Compound, Symmetry, measured, Theory, Result
hexagonal PdK₆Te₂, P6̄, -, r²SCAN+rVV10, ΔE_f -0.75 eV per atom
Na2BiCuCl6, R3, -, r²SCAN+rVV10, "max. k_t² 4.2 %; maximum longitudinal piezoelectric strain coefficient 17.3 pC/N; maximum longitudinal piezoelectric stress coefficient 0.25 C/m²; g_33,max 278.0 mV m/N; piezoelectric d coefficient for hydrostatic loading 5.6 pC/N; maximum shear piezoelectric coefficient 20.8 pC/N"
K2TeS2, Imm2, -, r²SCAN+rVV10, decomposition energy (negative if stable) 30 meV per atom
hexagonal TaTiS₂, P6̄m2, -, "phonons alone in r²SCAN, at 300 K", r2SCAN electron mean free path at 300 K 6.4 nm
β-LiAsSe₂, -, -, HSE, magnetic moment 0.00 μ_B/atom
tetragonal Hg₃Li₂, P4/mbm, -, GGA-PBEsol, ΔE_f -0.33 eV per atom
trigonal InScCs₂I₆, P3̄m1, -, r²SCAN+rVV10, volume 47.8 A^3/atom
rhombohedral GaLu₃O₆, R3̄, -, DD-r²SCANH with spin-orbit coupling, calculated E_gap 6.81 eV
tetragonal BaHI, P4/nmm, -, GGA-PBEsol, magnetic moment 0.00 μ_B/atom
rhombohedral V₂SrCs₂O₇, R3̄m, -, r²SCAN, magnetic moment 0.00 μ_B/atom
tetragonal BeP₂O₆, I4̄2m, -, r²SCAN+rVV10, ΔE_f -2.51 eV per atom
tetragonal InBa₃S₄Cl, I4/mcm, -, r²SCAN+rVV10, calculated E_gap 3.26 eV
LiCoGa2, Fm-3m, -, r²SCAN, mass density 6.96 g/cm³; decomposition energy (negative if stable) 53 meV per atom; cohesive energy per atom 3.22 eV per atom; N(E_F) 0.49 per eV per atom
trigonal ordered Na₀.₅Li₀.₅ReN₂, P3̄m1, -, r²SCAN, volume 9.8 A^3/atom
tetragonal Tl₂Pt, I4/mcm, superconducting temperature 1.58 K (C16), isotropic Eliashberg theory in PBEsol, superconducting transition temperature from isotropic Eliashberg theory 1.1 K
tetragonal PtK₂Br₄, P4/mmm, -, r²SCAN, magnetic moment 0.00 μ_B/atom